Compound, Space group, Case, Functional, Remark, Result
hexagonal barium aluminate, "P6₃, hexagonal", "wavelength: 193, thickness: 2000, diameter: 50, bias: 3, gap: HSE06, bands: semilocal", "a photodiode's simulation (drift-diffusion, with HSE06's gap and AMSET on r2SCAN's bands)", without piezoelectric scattering, photodetector bandwidth 0.06 GHz; efficiency-bandwidth product 0.02 GHz; J_sat 16.1 A/cm²
Hf₂ZrN, "Cmmm, orthorhombic", -, r2SCAN, -, formation energy -1.05 eV atom⁻¹
SmLu₂Bi₃, "P3̄m1, trigonal", -, r2SCAN, -, ρph(300 K) along the best-conducting direction (r2SCAN) 25.72 μΩ-cm; resistivity anisotropy ρ_max/ρ_min (r2SCAN) 1.00; r2SCAN electron-phonon resistivity at 77 K in the Ziman approximation 5.04 μΩ-cm; temperature coefficient of the phonon-limited resistivity at room temperature in r2SCAN 0.347 % per K; Drude momentum relaxation time at room temperature calculated with r²SCAN 37.4 fs; Drude plasma frequency calculated with r2SCAN 2.25 eV
Y₄Si₃H₄Br₄F₁₀, "P1̄, triclinic", -, "r2SCAN with independent particles and HSE06's gap, at long wavelengths", -, IPA birefringence Δn(0) in the static limit 0.241; independent-particle refractive index in the long-wavelength limit 1.80
Cs3KHf2O6, Pmc21, -, r2SCAN, -, K0 46 GPa
CuAu2TaTe4, P-42c, -, Boltzmann equation in r2SCAN, -, "ratio of coherence conductivity κc to total lattice thermal conductivity κL at room temperature (BTE with the r2SCAN functional) 2.43 %; max/min LTC anisotropy at room temperature (DFT-r2SCAN + BTE) 1.07; minimum over directions of the lattice thermal conductivity κl at room temperature from r2SCAN Boltzmann transport 1.83 W m⁻¹ K⁻¹; mean relative phonon linewidth at room temperature (BTE, r2SCAN) 2.67 %; isotropic average of the lattice thermal conductivity tensor at room temperature (Boltzmann transport, r2SCAN meta-GGA) 1.92 W m⁻¹ K⁻¹"
Ti₂GeO₆ (110) surface, "Pbcn, orthorhombic", -, r2SCAN, -, surface energy σ 1.06 J m⁻²
Pd₄Ag₃H₃, "R3̄m, rhombohedral", -, r2SCAN+rVV10, -, net magnetic moment μ 0.00 μB per atom
HfTa₃Ir₄Sn₄ (110) surface, "P4̄3m, cubic", -, r2SCAN, -, surface energy σ 2.08 J m⁻²
LaCuZnAs₂ (011̄2) surface, "P3m1, trigonal", -, r2SCAN, -, surface energy σ 0.61 J m⁻²
Pb2Se7O16, P1, -, PBEsol, -, volume per atom 17.3 Å³/atom
Mn₃Co₃GeSiP, "P6̄, hexagonal", -, r2SCAN, -, maximum magnetic moment on an individual atom 3.29 μB; μ0M 1.25 T; magnitude of the spin polarization at the Fermi level 49 %; energy gain of the FM state over the most stable alternative spin configuration 56 meV per magnetic atom
MgPdCu₂AuBi, "Cm, monoclinic", -, "HSE06, intrinsic part, bands filled at 300 K", -, intrinsic spin Hall conductivity calculated with HSE06 462 ħ/e S/cm; SHC for spin along the spin-current direction (HSE06) 270 ħ/e S/cm
ordered Mg₀.₅Cd₀.₅I₂, "I4̄, tetragonal", temperature: 300, "PET-OMat, anharmonic (SCPH), on a structure that the potential relaxed and DFT didn't", -, "static ω_min in the supercell (SCPH, ML potential, T = 300 K) 12 cm^-1; static frequency of the softest cell-doubling mode at room temperature (SCPH, machine-learned potential) 14 cm^-1; static frequency of the lowest-lying zone-centre optic mode, provided it is polar, at room temperature by SCPH with a machine-learning interatomic potential 25 cm^-1; SCPH anharmonicity parameter σ at room temperature with quantum nuclear motion, using a machine-learning interatomic potential 0.35; vibrational free energy F_vib at room temperature (SCPH, ML potential) -88.5 meV/atom; SCPH stabilisation temperature with a machine-learned force field 0.0 K"
B₄As₃P, "I4̄2m, tetragonal", -, HSE06, -, maximum directional lattice thermal conductivity κ_lat at room temperature (BTE with HSE06 force constants) 361.70 W m⁻¹ K⁻¹
Fe₂Ga₅Ge, "P1̄, triclinic", -, r2SCAN, -, formation energy 0.11 eV atom⁻¹
Sc₂O (221) surface, "Pn3̄m, cubic", -, r2SCAN+rVV10, -, work function Φ 3.08 eV
Bi₂MnTiO₆, "P2₁, monoclinic", -, a switching path (energies and Berry phases in r2SCAN), -, intrinsic coercive field 38.6 MV/cm
ordered HgGeAs₀.₅P₁.₅, "C2, monoclinic", -, r2SCAN, -, density 6.42 g/cm^3; formation energy ΔEcp relative to the most competing phases 22 meV/atom; E_coh per atom 2.72 eV atom⁻¹
GaAl₂Sb₃, "Cc, monoclinic", -, r2SCAN with independent particles and HSE06's gap, -, polarization-dependent absorption edge shift 0.01 eV; high-frequency dielectric constant ε∞ in the independent-particle approximation 10.84; photovoltaic efficiency limit for an absorber thickness of 500 nm 20.8 %; linear absorption coefficient at a wavelength of 589 nm 2.93 per μm
Cu5S2Cl3, C2, -, PBEsol, -, shear modulus G 16 GPa; Young's modulus 45 GPa
BaMgZn4, P6/mmm, (10-12) surface, r2SCAN, -, work function Φ 3.11 eV
(Se4S2)(Se6)2, P-1, -, r2SCAN, -, net magnetic moment μ 0.00 μB per atom
Tl2Si2O5, Pbcn, -, "r2SCAN, without spin-orbit coupling, at 300 K", -, DOS effective mass of electrons mde 1.71 m_0; density of states effective mass of holes mdh 1.97 m_0
SrAgAlSb2, P3m1, -, HSE06, -, volume per atom 28.7 Å³/atom
LiVS₂ (lithium vanadium disulfide), "P6₃/mmc, hexagonal", temperature: 300, Boltzmann equation in r2SCAN, without scattering by spins, "isotropic average of the lattice thermal conductivity tensor at room temperature (Boltzmann transport, r2SCAN meta-GGA) 12.45 W m⁻¹ K⁻¹; κ_lat along the lowest-conductivity axis (T = 300 K, r²SCAN) 3.53 W m⁻¹ K⁻¹; ratio of the largest to the smallest principal lattice thermal conductivity at room temperature calculated with r2SCAN 4.8"
CaThV₂O₈, "I4̄m2, tetragonal", -, r2SCAN+U, -, K0 122 GPa
BaTa₂Se₄, "Pbcm, orthorhombic", "temperature: 600, bands: hse06, carriers: holes, doping: 19", strained cells' stresses (r2SCAN), -, longitudinal elastic modulus (AMSET input) 116 GPa
KAuO₂ (potassium aurate), "Cmce, orthorhombic", -, r2SCAN, -, shear modulus G 23 GPa; Young's modulus 60 GPa
KOsO₃, "R3̄, rhombohedral", -, r2SCAN+rVV10, -, K0 89 GPa
VCrAlB₂, "Cmcm, orthorhombic", -, r2SCAN, -, volume per atom 9.9 Å³/atom
Ca₂Zr₇O₁₆, "P1, triclinic", -, r2SCAN, -, formation energy ΔEcp relative to the most competing phases 39 meV/atom